CaMnOSe (Cmc2₁) by r2SCAN meta-GGA => enthalpy of formation -2.12 eV atom⁻¹
LaYSi₂ (Amm2) by r2SCAN meta-GGA => enthalpy of formation -0.81 eV atom⁻¹
Heusler ThAu₂In by r2SCAN meta-GGA => bare conduction-electron plasma energy E_p 6.24 eV, ħω of the lowest plasmon 12.84 eV, LSPR quality factor −ε′/ε″ (λ = 633 nm) 1.2, solar energy absorption of an opaque layer 33 %, daylight transmission at 10 nm thickness 46 %, average interband dielectric loss factor ε″ over the 800–2500 nm band 37
C₁₀H₁₈AgN₃O₆ (P-1) by r²SCAN+rVV10 shifted to the HSE06 gap => zero-frequency electronic refractive index 1.82, high-frequency dielectric constant 3.30, real part of the complex refractive index at 589 nm 2.30, birefringence in the long-wavelength limit 0.428, birefringence Δn at 589 nm 1.289, energy at which direct absorption first reaches 1 per micrometre 2.02 eV
Nb₆Ni₇ μ phase by r2SCAN meta-GGA => Nb-4d N(E_F) per eV per Nb atom 0.90, Ni-3d N(E_F) per eV per Ni atom 0.58
ErNi2B2 (C2/c) by r2SCAN meta-GGA => absolute value of the nuclear quadrupole coupling constant of boron 0.832 MHz, max. NQR freq. (B) 0.439 MHz
Ba4N2F (R-3m) by r²SCAN+rVV10 => CIE 1976 lightness 57, CIE 1976 a* coordinate -1, CIELAB b* -2, C* 2
LuRh₄B₄ (I4₁/acd) by r2SCAN meta-GGA => enthalpy of formation -0.61 eV atom⁻¹
Y6Fe9Al5 (I4/mcm) by r2SCAN meta-GGA => nearest-neighbour Fe–Fe distance 2.42 Å, distance between the nearest iron and aluminum atoms 2.49 Å, distance between the nearest yttrium and iron atoms 3.06 Å, distance between the nearest yttrium and aluminum atoms 3.20 Å
YBSe₃ (P2₁/c) by r²SCAN shifted to the HSE06 gap => calculated absorption threshold measured from the band-gap energy 0.19 eV, energy at which direct absorption first reaches 10 per micrometre 2.99 eV, direct optical absorption coefficient α at λ = 589 nm 0.00 per μm, ideal solar conversion efficiency of a 0.5 micron thick PV cell without phonon-assisted absorption 11.9 %
BaPd3Pt2 (P6/mmm) by r2SCAN meta-GGA => plasma frequency ω_p 4.22 eV, square root of the mean-square Fermi velocity 4.17 ×10⁵ m/s, interconnect figure of merit ρλ 12.4 ×10⁻¹⁶ Ω m², lowest free-carrier plasma energy 3.30 eV, highest plasma frequency ω_p in any direction 5.63 eV, figure of merit ρλ along the optimal transport axis 7.16 ×10⁻¹⁶ Ω m²
SrIrPdGe₂ (P4/nmm) by r2SCAN meta-GGA => DOS(E_F) 0.54 per eV per atom
SrPt₂GaSi (P4/nmm) by r2SCAN meta-GGA => average Sr Bader charge 1.42 e, average Pt Bader charge -1.37 e, average Ga Bader charge 0.43 e, average Si Bader charge 0.89 e
Ba₂Au₃Sn (Imm2) by r2SCAN meta-GGA => bare conduction-electron plasma energy E_p 2.81 eV, smallest principal Drude plasma energy ħω_p 2.30 eV, LSPR quality factor −ε′/ε″ (λ = 633 nm) 0.13, solar energy absorption of an opaque layer 49 %, daylight transmission at 10 nm thickness 38 %, bandwidth of hyperbolic dispersion 0.00 eV
K₅TlBr₆ (C2/m) by r²SCAN+rVV10 => electron band mass 0.90 m_0
RhIrPt₂ (R3m) by r2SCAN meta-GGA => mean Bader basin volume V_Bader of Rh 13.4 Å^3, mean Bader basin volume V_Bader of Ir 14.6 Å^3, mean Bader basin volume V_Bader of Pt 15.3 Å^3